| compound | space group | method | result | measured |
|---|---|---|---|---|
| TaPtCu | Ama2 | r2SCAN | net magnetic moment μ 0.00 μ_B/atom | - |
| ZnZrN$_{2}$ | Pna2$_{1}$ | r2SCAN | density 5.66 g/cm^3; signed distance to the hull of all other phases (positive above) 59 meV atom⁻¹; cohesive energy of the solid 5.25 eV atom⁻¹ | - |
| B2 rubidium chloride | - | HSE06 | calculated energy gap 6.50 eV | RbCl (rocksalt, Fm-3m): band gap 8.2 eV (80 K, direct, Γ15(3/2)-Γ1 interband threshold, optical absorption) |
| KMn$_{2}$Cu$_{2}$AsSe$_{2}$ | P4mm | r2SCAN | density 5.11 g/cm^3; signed distance to the hull of all other phases (positive above) 94 meV atom⁻¹; cohesive energy of the solid 3.51 eV atom⁻¹ | - |
| BaCo4N2 | P1 | r2SCAN | density 6.58 g/cm^3; signed distance to the hull of all other phases (positive above) 172 meV atom⁻¹; cohesive energy of the solid 4.48 eV atom⁻¹; DOS(E$_{F}$) 0.56 per eV per atom | - |
| MgScHfTiO$_{6}$ | R3 | HSE06 | calculated energy gap 2.65 eV | - |
| TiNbVIn | P4/mmm | r2SCAN | shear elastic modulus 54 GPa; Young's modulus 141 GPa | - |
| WO$_{2}$ (tungsten(IV) oxide) | Pnma | r2SCAN | calculated energy gap 0.00 eV | - |